r2SCAN+rVV10 gives a free-standing (-111) slab of monoclinic (P21/c) ZrO2 with 6 cation layers (with 2 H2O taken up on each face, doped with 1 Ti for Zr per 44 Å² cell, dopants in the middle layers) (remark: not checked against measurements) a ΔE_sol (host + rutile TiO2 → doped host + monoclinic ZrO2) of 0.391 eV per Ti.